DFT-r2SCAN run on ZrTa2Nb3 (P4/mmm, no. 123), (1 1 0) surface plane, 4.7 Å thick film finished: average nearest-neighbor distance = 2.670 Å, slab thickness between the outermost nuclei = 2.333 Å, minimum interatomic distance = 2.615 Å
r2SCAN+rVV10 run on Sr3NiAu (C2/m, no. 12), (1 1 0) surface plane, 12.0 Å thick film finished: work function φ = 2.67 eV
DFT-HSE06 run on BaMoO4 (barium molybdate(VI)) (P2_1/m, no. 11), (0 0 1) surface plane, 14.9 Å thick film finished: calculated lowest direct bandgap = 5.688 eV [observed: bulk BaMoO4 (scheelite, I41/a): optical gap 4.5 eV (powder, ball-milled 5 h at 500 rpm, crystallite size 24 nm, UV-Vis absorption)]
DFT-HSE06 run on ZrMoS4 (P-3m1, no. 164), neutral vacant S site (Va_S) (site 3 of 4), cell size N_atoms = 48 finished: N(E) within ~0.4 eV of E_F = 0.209 states/eV per atom